Simulation summary

Within PET-OMat-S (machine-learned potential), zinc-blende ZnS (+3% biaxial strain in the (001) plane, other dimensions held) is found to have an energy relative to the unstrained cell of 16.28 meV/atom and a mean in-plane stress, positive in tension of 4.025 GPa.
Within LDA, γ-TiAl (+2% uniaxial strain along [110]) is found to have a volume of 15.5 Å³/atom.
Ba2SrHg3 (P-3m1) was studied in PBEsol, where its formation energy equals -0.58 eV/atom.
Within PBEsol, infinite-layer CaCuO2 is found to have a density of states within about 0.2 eV of the Fermi level of 0.174 states/eV per atom, a mean Fermi velocity of 6.744 10⁵ m/s, a Drude plasma energy (mean over directions) of 4.354 eV, a Drude plasma energy (in the basal plane) of 5.315 eV, a Drude plasma energy (along c) of 0.613 eV and a resistivity times mean free path, ρλ (mean over directions) of 18.27 10⁻¹⁶ Ω m².
ordered Mg0.5Cd0.5Te (Cm) was studied in PET-OMAD-S (machine-learned potential), where its transverse speed of sound in a polycrystal equals 1.573 km/s and its elastic Debye temperature equals 162.9 K.
HfTaVC2 (R3m) was studied in LDA (VWN), where its density of states within about 0.2 eV of the Fermi level equals 0.408 states/eV per atom.
Within r2SCAN, ordered CdTe0.75S0.25 (P-43m) (remark: doubtful: it includes the strain energy of another functional's geometry) is found to have an energy of mixing from CdTe and CdS in the F-43m structure of 27.22 meV/atom.
Within PET-OMAD-S (machine-learned potential), Na4HF3 (Pm-3m) is found to have a transverse speed of sound in a polycrystal of 3.496 km/s and an elastic Debye temperature of 491.4 K.